First-principles data

formula; space group; theory; result
rubidium rhenium hydride Rb2ReH9; P-62m, No. 189; r2SCAN; "mean Bader charge (Rb) 0.85 e; mean Bader charge (Re) 1.24 e; mean Bader charge (H) -0.33 e"
PaHg intermetallic; P-6m2, No. 187; r2SCAN; "mean Bader charge (Pa) 0.55 e; mean Bader charge (Hg) -0.55 e"
LiEu2CN2Br3; Fd-3m, No. 227; r2SCAN; "mean Bader charge (Li) 0.91 e; mean Bader charge (Eu) 1.58 e; mean Bader charge (C) 1.73 e; mean Bader charge (N) -1.64 e; mean Bader charge (Br) -0.84 e"
cadmium indium iodide CdIn4I6; P4/mnc, No. 128; r2SCAN+rVV10; "mean Bader charge (Cd) 0.86 e; mean Bader charge (In) 0.64 e; mean Bader charge (I) -0.57 e"